Crystal  Symmetry  Theory  Remark  Result
Br₄CuK₂  No. 123  r2SCAN+rVV10  -  mean atomic volume 33 A^3/atom
Br₆InK₅  No. 12  r2SCAN+rVV10  -  ⟨V_Bader⟩(K) 21.9 Å³; ⟨V_Bader⟩(In) 32.4 Å³; ⟨V_Bader⟩(Br) 46.5 Å³
Ac₆S₁₄Si₂Zn  No. 143  r2SCAN+rVV10  -  principal component of the electric field gradient at the zinc site 14.5 ×10²¹ V/m²; EFG asymmetry parameter η at the Zn site 0.00; unsigned quadrupole coupling constant (QCC) of Zn 42.7 MHz; highest-frequency Zn NQR line 12.8 MHz
(C₂H₆OS)(CH₂Cl₂)  No. 2  r2SCAN+rVV10  -  bandgap pressure coefficient αP -86.3 meV/GPa; theoretical dE_g/d ln V 0.84 eV; theoretical direct-gap volume deformation potential aV 0.92 eV; bulk modulus −V(∂P/∂V) 9.8 GPa
CsRb4NaBi2  P-6m2  r2SCAN+rVV10  -  Bi 6s projected DOS at the Fermi level (states/eV per Bi atom) 0.001; Bi 6p projected DOS at the Fermi level (states/eV per Bi atom) 0.31
CrGaV  No. 107  r2SCAN meta-GGA  may be wrong, to judge by measurements  Curie point temperature 2110 K; mean-field ordering temperature 3090 K; paramagnetic Curie–Weiss temperature -4760 K; spin wave (SW) bandwidth WSW 911 meV
NbS₄Ta  No. 6  r2SCAN+rVV10 shifted to the HSE06 gap  -  589 nm index of refraction with vibration direction nearly normal to (001) 2.47; n (λ = 589 nm, E at 3° to a) 2.89; refractive index at 589 nm for light polarized along b 3.12
K6O2IBr  P4/mmm  r2SCAN+rVV10  -  effective mass of holes in the a–b plane 2.0 m0; c-axis hole effective mass 1.7 m0